Calculated properties

amorphous form of InGaZnO4, O atom (neighbours Zn at 1.97 Å (which has 4 O), Ga at 2.01 Å (6 O), In at 2.11 Å (5 O), In at 2.54 Å (5 O)), quenched, defect-free, sample ID 5, 1 eV broadening applied, energy calibrant: measured ZnO peak | r²SCAN with half a core hole (remark: such values missed their lab check; a learned potential made the glass) | leading-edge position of the O K-edge XAS at σ_abs = 0.25 Mb: 531.58 eV | centre of gravity of the oxygen K-edge X-ray absorption spectrum over 528–548 eV: 538.64 eV | location of the 1st of 3 maxima in the O K-edge absorption cross-section: 532.9 eV | energy of the 2nd of 3 peaks in the O K-edge XANES: 535.0 eV | E_peak (O K-edge absorption, peak 3 of 3): 538.5 eV